r2SCAN predicts that Pd4BiAs2 (P42/mnm) has a palladium 4d density of states at the Fermi energy per eV per palladium atom of 0.24, a bismuth 6s density of states at the Fermi energy per eV per bismuth atom of 0.007, a bismuth 6p density of states at the Fermi energy per eV per bismuth atom of 0.34, an arsenic 4s density of states at the Fermi energy per eV per arsenic atom of 0.038 and an arsenic 4p density of states at the Fermi energy per eV per arsenic atom of 0.38.